r2SCAN+U and HSE06 gives ZnFeSnF6 (C2) a highest thickness-shear piezoelectric coupling K² of 12.4 %, a maximum effective transverse piezoelectric coefficient e_31,f of 0.46 C/m² and an energy-harvesting figure of merit FOM_max of 1.2 GPa.
r2SCAN+U and HSE06 gives SrNi2V2O8 (I41cd) a highest thickness-shear piezoelectric coupling K² of 1.0 %, a maximum effective transverse piezoelectric coefficient e_31,f of 0.07 C/m² and an energy-harvesting figure of merit FOM_max of 0.04 GPa.
r2SCAN+U and HSE06 gives Ca3Fe2TiO8 (P2_1) a highest thickness-shear piezoelectric coupling K² of 0.5 %, a maximum effective transverse piezoelectric coefficient e_31,f of 0.65 C/m² and an energy-harvesting figure of merit FOM_max of 1.6 GPa.
r2SCAN+U and HSE06 gives AlCrSbO6 (P42nm) a highest thickness-shear piezoelectric coupling K² of 0.0 %, a maximum effective transverse piezoelectric coefficient e_31,f of 0.07 C/m² and an energy-harvesting figure of merit FOM_max of 0.04 GPa.
r2SCAN+U and HSE06 predicts that Co2FeGeO6 (R3) has a highest thickness-shear piezoelectric coupling K² of 5.5 %, a maximum effective transverse piezoelectric coefficient e_31,f of 0.79 C/m² and an energy-harvesting figure of merit FOM_max of 5.4 GPa.
r2SCAN+U and HSE06 gives Sc2HfVO6 (R3) a highest thickness-shear piezoelectric coupling K² of 0.4 %, a maximum effective transverse piezoelectric coefficient e_31,f of 0.40 C/m² and an energy-harvesting figure of merit FOM_max of 1.2 GPa.
DFT (r2SCAN) predicts that LaMg2VN4 (Pmn2_1) has a highest thickness-shear piezoelectric coupling K² of 9.5 %, a maximum effective transverse piezoelectric coefficient e_31,f of 1.04 C/m² and an energy-harvesting figure of merit FOM_max of 8.9 GPa.
r2SCAN+U and HSE06 gives Sc2VMoO6 (R3) a highest thickness-shear piezoelectric coupling K² of 8.0 %, a maximum effective transverse piezoelectric coefficient e_31,f of 1.17 C/m² and an energy-harvesting figure of merit FOM_max of 9.8 GPa.
DFT (r2SCAN) predicts that langasite-type BTGS has a highest thickness-shear piezoelectric coupling K² of 4.8 %, a maximum effective transverse piezoelectric coefficient e_31,f of 0.67 C/m² and an energy-harvesting figure of merit FOM_max of 4.4 GPa.
DFT (r2SCAN) predicts that Hf3Ni4Sb4 (I-42m) has a highest thickness-shear piezoelectric coupling K² of 0.0 %, a maximum effective transverse piezoelectric coefficient e_31,f of 0.06 C/m² and an energy-harvesting figure of merit FOM_max of 0.02 GPa.
r2SCAN+rVV10 and r2SCAN predicts that In7AlSb8 (F-43m) has a highest thickness-shear piezoelectric coupling K² of 0.4 %, a maximum effective transverse piezoelectric coefficient e_31,f of 0.13 C/m² and an energy-harvesting figure of merit FOM_max of 0.1 GPa.
DFT (r2SCAN) predicts that CaAl4S7 (Pmn2_1) has a highest thickness-shear piezoelectric coupling K² of 10.1 %, a maximum effective transverse piezoelectric coefficient e_31,f of 0.33 C/m² and an energy-harvesting figure of merit FOM_max of 1.4 GPa.